Computed values

crystal; symmetry; system; functional; remark; result
Mg4CdSe5; P3m1, No. 156; electrons in the conduction band; HSE06 with spin–orbit coupling; -; "S (600 K, doping 1e+18 cm⁻³) -380 μV K⁻¹; S (600 K, doping 1e+19 cm⁻³) -185 μV K⁻¹; S (600 K, doping 1e+20 cm⁻³) -39 μV K⁻¹"
GaAl4Sb5; Imm2, No. 44; electrons in the conduction band; r2SCAN with spin–orbit coupling; -; "S (600 K, doping 1e+18 cm⁻³) -589 μV K⁻¹; S (600 K, doping 1e+19 cm⁻³) -394 μV K⁻¹; S (600 K, doping 1e+20 cm⁻³) -215 μV K⁻¹; S (600 K, doping 1e+21 cm⁻³) -88 μV K⁻¹"
VO(PO4); P4/n; holes; HSE06 with spin–orbit coupling; -; "S (600 K, doping 1e+18 cm⁻³) 703 μV K⁻¹; S (600 K, doping 1e+19 cm⁻³) 505 μV K⁻¹; S (600 K, doping 1e+20 cm⁻³) 310 μV K⁻¹; S (600 K, doping 1e+21 cm⁻³) 140 μV K⁻¹"
MgHgSi2As4; I-4; electrons; r2SCAN with spin–orbit coupling; -; "S (600 K, doping 1e+18 cm⁻³) -375 μV K⁻¹; S (600 K, doping 1e+19 cm⁻³) -213 μV K⁻¹; S (600 K, doping 1e+20 cm⁻³) -104 μV K⁻¹"
Ca2AlF7; Pnma; holes; HSE06 with spin–orbit coupling; The holes are so heavy that they may hop rather than move in bands, which the calculation assumes; "S (600 K, doping 1e+18 cm⁻³) 836 μV K⁻¹; S (600 K, doping 1e+19 cm⁻³) 638 μV K⁻¹; S (600 K, doping 1e+20 cm⁻³) 439 μV K⁻¹; S (600 K, doping 1e+21 cm⁻³) 240 μV K⁻¹"
IrP3O9; P-1; electrons; HSE06 with spin–orbit coupling; -; "S (600 K, doping 1e+18 cm⁻³) -719 μV K⁻¹; S (600 K, doping 1e+19 cm⁻³) -521 μV K⁻¹; S (600 K, doping 1e+20 cm⁻³) -324 μV K⁻¹; S (600 K, doping 1e+21 cm⁻³) -137 μV K⁻¹"
KHgSb; P63/mmc, No. 194; positive charge carriers (holes); r2SCAN with spin–orbit coupling; The undoped crystal's own electrons and holes change the coefficient by 10 μV/K or more up to 10¹⁹ per cm³ at 300 K, up to 10²⁰ at 600 K and up to 10²⁰ at 900 K, and the second set's often at heavier doping and lower temperature too. Those values, of which some even have their sign reversed, hang on the gap, and on giving electrons and holes the same relaxation time. r2SCAN usually makes a gap too narrow. HSE06 gives these bands a gap of 0.29 eV; "S (600 K, doping 1e+18 cm⁻³) -103 μV K⁻¹; S (600 K, doping 1e+19 cm⁻³) 31 μV K⁻¹; S (600 K, doping 1e+20 cm⁻³) 191 μV K⁻¹; S (600 K, doping 1e+21 cm⁻³) 61 μV K⁻¹"
beta-lanthanum disulfide; -; electrons in the conduction band; HSE06 with spin–orbit coupling; -; "S (600 K, doping 1e+18 cm⁻³) -464 μV K⁻¹; S (600 K, doping 1e+19 cm⁻³) -270 μV K⁻¹; S (600 K, doping 1e+20 cm⁻³) -101 μV K⁻¹"
BeCdGe2P4; I-4, No. 82; positive charge carriers (holes); r2SCAN with spin–orbit coupling; -; "S (600 K, doping 1e+18 cm⁻³) 596 μV K⁻¹; S (600 K, doping 1e+19 cm⁻³) 400 μV K⁻¹; S (600 K, doping 1e+20 cm⁻³) 220 μV K⁻¹; S (600 K, doping 1e+21 cm⁻³) 97 μV K⁻¹"
Bi2O(SO4)2; P-1, No. 2; electrons in the conduction band; r2SCAN with spin–orbit coupling; The electrons are so heavy that they may hop rather than move in bands, which the calculation assumes; "S (600 K, doping 1e+18 cm⁻³) -692 μV K⁻¹; S (600 K, doping 1e+19 cm⁻³) -493 μV K⁻¹; S (600 K, doping 1e+20 cm⁻³) -294 μV K⁻¹; S (600 K, doping 1e+21 cm⁻³) -82 μV K⁻¹"
Li2PtH2; Immm, No. 71; electrons in the conduction band; HSE06 with spin–orbit coupling; -; "S (600 K, doping 1e+18 cm⁻³) 11 μV K⁻¹; S (600 K, doping 1e+19 cm⁻³) 12 μV K⁻¹; S (600 K, doping 1e+20 cm⁻³) 12 μV K⁻¹; S (600 K, doping 1e+21 cm⁻³) 15 μV K⁻¹"
RbSnIO6; P6322, No. 182; positive charge carriers (holes); HSE06 with spin–orbit coupling; The holes are so heavy that they may hop rather than move in bands, which the calculation assumes; "S (600 K, doping 1e+18 cm⁻³) 807 μV K⁻¹; S (600 K, doping 1e+19 cm⁻³) 609 μV K⁻¹; S (600 K, doping 1e+20 cm⁻³) 411 μV K⁻¹; S (600 K, doping 1e+21 cm⁻³) 215 μV K⁻¹"
Wadsley–Roth Nb9VO25; -; positive charge carriers (holes); r2SCAN with spin–orbit coupling; The holes are so heavy that they may hop rather than move in bands, which the calculation assumes; "S (600 K, doping 1e+18 cm⁻³) 743 μV K⁻¹; S (600 K, doping 1e+19 cm⁻³) 545 μV K⁻¹; S (600 K, doping 1e+20 cm⁻³) 347 μV K⁻¹; S (600 K, doping 1e+21 cm⁻³) 157 μV K⁻¹"
AgIn5Se8; P-42m; holes; HSE06 with spin–orbit coupling; -; "S (600 K, doping 1e+18 cm⁻³) 740 μV K⁻¹; S (600 K, doping 1e+19 cm⁻³) 541 μV K⁻¹; S (600 K, doping 1e+20 cm⁻³) 342 μV K⁻¹; S (600 K, doping 1e+21 cm⁻³) 138 μV K⁻¹"
BeCdSn2As4; I-4, No. 82; positive charge carriers (holes); HSE06 with spin–orbit coupling; -; "S (600 K, doping 1e+18 cm⁻³) 520 μV K⁻¹; S (600 K, doping 1e+19 cm⁻³) 330 μV K⁻¹; S (600 K, doping 1e+20 cm⁻³) 172 μV K⁻¹; S (600 K, doping 1e+21 cm⁻³) 72 μV K⁻¹"
half-Heusler HfIrBi; F-43m, No. 216; electrons in the conduction band; r2SCAN with spin–orbit coupling; The undoped crystal's own electrons and holes change the coefficient by 10 μV/K or more up to 10¹⁹ per cm³ at 300 K, up to 10¹⁹ at 600 K and up to 10¹⁹ at 900 K, and the second set's often at heavier doping and lower temperature too. Those values hang on the gap, and on giving electrons and holes the same relaxation time. HSE06 gives these bands no gap; "S (600 K, doping 1e+18 cm⁻³) -30 μV K⁻¹; S (600 K, doping 1e+19 cm⁻³) -68 μV K⁻¹; S (600 K, doping 1e+20 cm⁻³) -68 μV K⁻¹"
TlF3; Pnma; electrons; r2SCAN with spin–orbit coupling; -; "S (600 K, doping 1e+18 cm⁻³) -438 μV K⁻¹; S (600 K, doping 1e+19 cm⁻³) -245 μV K⁻¹; S (600 K, doping 1e+20 cm⁻³) -89 μV K⁻¹"
Ag2CdSiSe3S; Cm, No. 8; electrons in the conduction band; r2SCAN with spin–orbit coupling; -; "S (600 K, doping 1e+18 cm⁻³) -348 μV K⁻¹; S (600 K, doping 1e+19 cm⁻³) -166 μV K⁻¹; S (600 K, doping 1e+20 cm⁻³) -53 μV K⁻¹"
In2S5; Cc; holes; r2SCAN with spin–orbit coupling; -; "S (600 K, doping 1e+18 cm⁻³) 723 μV K⁻¹; S (600 K, doping 1e+19 cm⁻³) 525 μV K⁻¹; S (600 K, doping 1e+20 cm⁻³) 327 μV K⁻¹; S (600 K, doping 1e+21 cm⁻³) 132 μV K⁻¹"
Sr3In(BO3)3; R-3, No. 148; electrons in the conduction band; r2SCAN with spin–orbit coupling; -; "S (600 K, doping 1e+18 cm⁻³) -519 μV K⁻¹; S (600 K, doping 1e+19 cm⁻³) -322 μV K⁻¹; S (600 K, doping 1e+20 cm⁻³) -143 μV K⁻¹; S (600 K, doping 1e+21 cm⁻³) -31 μV K⁻¹"
Mg2SnGeP4; I-4; electrons; r2SCAN with spin–orbit coupling; -; "S (600 K, doping 1e+18 cm⁻³) -657 μV K⁻¹; S (600 K, doping 1e+19 cm⁻³) -459 μV K⁻¹; S (600 K, doping 1e+20 cm⁻³) -268 μV K⁻¹; S (600 K, doping 1e+21 cm⁻³) -116 μV K⁻¹"
BaYCuTe3; Cmcm; holes; HSE06 with spin–orbit coupling; -; "S (600 K, doping 1e+18 cm⁻³) 492 μV K⁻¹; S (600 K, doping 1e+19 cm⁻³) 301 μV K⁻¹; S (600 K, doping 1e+20 cm⁻³) 148 μV K⁻¹; S (600 K, doping 1e+21 cm⁻³) 40 μV K⁻¹"
hafnium diphosphide; Pnma, No. 62; positive charge carriers (holes); r2SCAN with spin–orbit coupling; The undoped crystal's own electrons and holes change the coefficient by 10 μV/K or more up to 10²¹ per cm³ at 300 K, up to 10²¹ at 600 K and up to 10²¹ at 900 K, and the second set's often at heavier doping and lower temperature too. Those values, of which some even have their sign reversed, hang on the overlap, and on giving electrons and holes the same relaxation time. r2SCAN can close a real gap. HSE06 gives these bands no gap; "S (600 K, doping 1e+18 cm⁻³) -3 μV K⁻¹; S (600 K, doping 1e+19 cm⁻³) -3 μV K⁻¹; S (600 K, doping 1e+20 cm⁻³) -2 μV K⁻¹; S (600 K, doping 1e+21 cm⁻³) 5 μV K⁻¹"
BaIn2O4; P21/m, No. 11; positive charge carriers (holes); r2SCAN with spin–orbit coupling; -; "S (600 K, doping 1e+18 cm⁻³) 834 μV K⁻¹; S (600 K, doping 1e+19 cm⁻³) 636 μV K⁻¹; S (600 K, doping 1e+20 cm⁻³) 438 μV K⁻¹; S (600 K, doping 1e+21 cm⁻³) 247 μV K⁻¹"
Ag2GeTe2S; Cmc21, No. 36; positive charge carriers (holes); HSE06 with spin–orbit coupling; -; "S (600 K, doping 1e+18 cm⁻³) 597 μV K⁻¹; S (600 K, doping 1e+19 cm⁻³) 438 μV K⁻¹; S (600 K, doping 1e+20 cm⁻³) 245 μV K⁻¹; S (600 K, doping 1e+21 cm⁻³) 89 μV K⁻¹"
SrMg2CrN4; Pmn21, No. 31; positive charge carriers (holes); r2SCAN with spin–orbit coupling; -; "S (600 K, doping 1e+18 cm⁻³) 749 μV K⁻¹; S (600 K, doping 1e+19 cm⁻³) 551 μV K⁻¹; S (600 K, doping 1e+20 cm⁻³) 357 μV K⁻¹; S (600 K, doping 1e+21 cm⁻³) 185 μV K⁻¹"
Hf2Ru3Sb2; R3m, No. 160; electrons in the conduction band; r2SCAN with spin–orbit coupling; The undoped crystal's own electrons and holes change the coefficient by 10 μV/K or more up to 10¹⁹ per cm³ at 600 K and up to 10²⁰ at 900 K, and the second set's often at heavier doping and lower temperature too. Those values, of which some even have their sign reversed, hang on the gap, and on giving electrons and holes the same relaxation time. HSE06 gives these bands a gap of 1.05 eV; "S (600 K, doping 1e+18 cm⁻³) 79 μV K⁻¹; S (600 K, doping 1e+19 cm⁻³) -633 μV K⁻¹; S (600 K, doping 1e+20 cm⁻³) -468 μV K⁻¹; S (600 K, doping 1e+21 cm⁻³) -271 μV K⁻¹"
tungsten(VI) dichloride dioxide; Pmc21, No. 26; electrons in the conduction band; r2SCAN with spin–orbit coupling; -; "S (600 K, doping 1e+18 cm⁻³) -594 μV K⁻¹; S (600 K, doping 1e+19 cm⁻³) -396 μV K⁻¹; S (600 K, doping 1e+20 cm⁻³) -199 μV K⁻¹; S (600 K, doping 1e+21 cm⁻³) -51 μV K⁻¹"
BaCa2(AsO4)2; R-3, No. 148; electrons in the conduction band; HSE06 with spin–orbit coupling; -; "S (600 K, doping 1e+18 cm⁻³) -475 μV K⁻¹; S (600 K, doping 1e+19 cm⁻³) -280 μV K⁻¹; S (600 K, doping 1e+20 cm⁻³) -112 μV K⁻¹"
Na2(NH3)2B12H12; P-3m1, No. 164; positive charge carriers (holes); r2SCAN with spin–orbit coupling; The holes are so heavy that they may hop rather than move in bands, which the calculation assumes; "S (600 K, doping 1e+18 cm⁻³) 850 μV K⁻¹; S (600 K, doping 1e+19 cm⁻³) 651 μV K⁻¹; S (600 K, doping 1e+20 cm⁻³) 453 μV K⁻¹; S (600 K, doping 1e+21 cm⁻³) 253 μV K⁻¹"
As; Cmce; holes; r2SCAN with spin–orbit coupling; The undoped crystal's own electrons and holes change the coefficient by 10 μV/K or more up to 10¹⁹ per cm³ at 300 K, up to 10¹⁹ at 600 K and up to 10²⁰ at 900 K, and the second set's often at heavier doping and lower temperature too. Those values, of which some even have their sign reversed, hang on the gap, and on giving electrons and holes the same relaxation time. r2SCAN usually makes a gap too narrow. HSE06 gives these bands a gap of 0.28 eV; "S (600 K, doping 1e+18 cm⁻³) -43 μV K⁻¹; S (600 K, doping 1e+19 cm⁻³) 48 μV K⁻¹; S (600 K, doping 1e+20 cm⁻³) 120 μV K⁻¹"
niobium dioxide; I41/a, No. 88; electrons in the conduction band; HSE06 with spin–orbit coupling; -; "S (600 K, doping 1e+18 cm⁻³) -660 μV K⁻¹; S (600 K, doping 1e+19 cm⁻³) -463 μV K⁻¹; S (600 K, doping 1e+20 cm⁻³) -272 μV K⁻¹; S (600 K, doping 1e+21 cm⁻³) -113 μV K⁻¹"